Calculated properties

MoPt, (100) film, about 11 Å thick ({0001} on the underlying hexagonal axes), with Co for the outermost Mo; PBE; electronic density of states near the Fermi level (within about 0.2 eV): 1.061 states/eV per atom; near-EF spin polarization: -26.52 %; highest spin moment of any atom: 1.933 μB
rhombohedral Zn₅Se₂Te₃ [R3m, No. 160]; PET-MAD-S 1.6+D3(BJ) (machine-learned potential); elastic stiffness coefficient c44: 24.22 GPa; Poisson's ratio (Hill): 0.285; aggregate compressional wave velocity VP: 3.997 km s⁻¹; aggregate shear-wave velocity VS: 2.193 km s⁻¹; Debye temperature (elastic): 246.7 K